According to r²SCAN, Sc3Zr2TiN6 in C2/m has a mean Bader charge (Sc) of 1.80 e, a mean Bader charge (Zr) of 2.13 e, a mean Bader charge (Ti) of 1.83 e and a mean Bader charge (N) of -1.91 e.
At the r2SCAN+rVV10 level, La2AgSb in P4/mmm shows a mean Bader charge (La) of 1.27 e, a mean Bader charge (Ag) of -1.00 e and a mean Bader charge (Sb) of -1.53 e.
According to r²SCAN, CsNbO(SO4)2 in Pnma has a mean Bader charge (Cs) of 0.94 e, a mean Bader charge (Nb) of 2.85 e, a mean Bader charge (S) of 4.09 e and a mean Bader charge (O) of -1.33 e.
According to r²SCAN, Rb3Li2GaF9 in P-3m1 has a mean Bader charge (Rb) of 0.90 e, a mean Bader charge (Li) of 0.93 e, a mean Bader charge (Ga) of 2.18 e and a mean Bader charge (F) of -0.75 e.